Formula; Symmetry; Case; Method; Remark; Theoretical band gap [eV]
Pt3Cd3Ga2; No. 25; +0.8% axial strain in the [001] direction; rev-vdW-DF2; -; 0.00
Sc3RuIr2P3; Amm2; -; rVV10; -; 0.00
In3AlO6; No. 146; (0001)-plane biaxial strain: +1.6%, cell clamped out of plane; HSE06@PBE; -; 3.27
WMoS2Te2; No. 156; (0001) biaxial strain, ε = +4.5%; rev-vdW-DF2; doubtful: the gap is so narrow that the bands may be crossed or inverted; 0.06